Calculated properties

At the hybrid DFT (HSE06) level, a Li-for-Ti substitution (LiTi) in titanium monosulfide (P6_3/mmc, no. 194) (1 of 18 replaced) (remark: doubtful: it includes the strain energy of another functional's geometry) shows a substitution energy of 0.7 eV.
At the DFT (r2SCAN) level, a Cd-for-Mg substitution (CdMg) (next to 6 Mg, 4 Sr and 2 Zn) in Mg4 Sr1 Zn1 (Pmma, no. 51) (1 of 16 replaced) shows a substitution energy of -0.3 eV.